Computed values

Calculations on an In atom (neighbours O at 2.02, 2.09, 2.12, 2.19 and 2.21 Å; nearest metal In at 3.17 Å; 4.44 Å from the defect) at an O vacancy holding one H (charge 0; as H on metal; the missing O was bonded to 1 In and 2 Zn; nearest metals Zn at 1.6 Å, Zn at 2.0 Å, In at 2.1 Å, Zn at 3.8 Å and In at 4.0 Å) in low-density amorphous structure of InGaZnO$_{4}$ at 5.24 grams per cubic centimetre with HSE06 on r²SCAN geometries (remark: not checked against measurements; a learned potential made the glass; it may ionize in a larger cell; this method's Ga and In couplings were 30 to 70% too small in two measured radicals; the isotropic part lacks core polarization; this form is never the stable one in HSE06) yield an isotropic ¹¹⁵In hyperfine coupling of 114 MHz, a principal ¹¹⁵In hyperfine value (smallest in size) of 112 MHz, a principal ¹¹⁵In hyperfine value (middle in size) of 113 MHz and a principal ¹¹⁵In hyperfine value (largest in size) of 115 MHz.